First-principles data

CaPtAl (Pbcm), (010) facet, 3.8 Å film by DFT-HSE06 => D(E) averaged from about 0.2 eV below to about 0.2 eV above E_F 0.506 states/eV per atom
NbPtSi (Pnma), (010) facet, 5.7 Å film by HISS => D(E) averaged from about 0.2 eV below to about 0.2 eV above E_F 0.475 states/eV per atom
BaAuAl2Ge (I4mm), As on the Ge site (AsGe), 1 in 5 by HSE03 => D(E) averaged from about 0.4 eV below to about 0.4 eV above E_F 0.279 states/eV per atom
Ru4CuAl5 (P4/mmm), (110) facet, 8.5 Å film by DFT-r2SCAN => D(E) averaged from about 0.2 eV below to about 0.2 eV above E_F 0.630 states/eV per atom
TaW2Mo2 (R-3m), (0001) facet, 13.7 Å film by DFT-PBEsol => surface energy 3.4 J m-2
Ta2WMo3N4 (P4mm) by DFT-PBEsol => E_f -0.7 eV atom⁻¹
Ti2CN (P-1), Si on the C site (SiC) (site 1 of 2), 1 in 6 by MACE-MPA-0 (machine-learned potential) => substitution energy 3.7 eV
YLuNi2In4 (Amm2) by DFT-r2SCAN => average distance from Lu to its 13 nearest neighbors 3.226 Å
InGa3Al3As7 (R3m), neutral Al on the As site (AlAs) (site 3 of 7), 42-atom cell by DFT-HSE06 (remark: doubtful: the moment doesn't fit the electron count, so bands are partly filled on this k-mesh) => calculated widest band gap in the vicinity of the Fermi level 0.418 eV, calculated gap between the highest occupied and lowest unoccupied levels 0.000 eV, cell spin magnetic moment 1 μ_B, highest spin moment of any atom 0.080 μ_B
AlPSe3 (R3), sheet, 1 layer by r2SCAN+D3(BJ) => mean nearest-neighbor separation 2.364 Å, separation of the outermost nuclei along the surface normal 3.163 Å, unit-cell edge length a 6.427 Å
HfTaSi, (100) film, about 11 Å thick (on the ordered crystal's own axes), with Nb for the outermost Ta by DFT-PBEsol => mean nearest-neighbor separation 2.678 Å, separation of the outermost nuclei along the surface normal 9.584 Å, distance from a substituent to the closest unsubstituted atom of the slab 2.683 Å
WTiO4 (P21212) by DFT-PBEsol => E_f -2.5 eV atom⁻¹